First-principles data

Crystal & Symmetry & Method & Volume per atom [Å^3/atom] \\
\hline
CrN$_{2}$ (chromium dinitride) & P6$_{3}$/mmc, hexagonal & r2SCANh & 7.7 \\
MnZr23N12 & Pmm2 & r²SCAN & 16.0 \\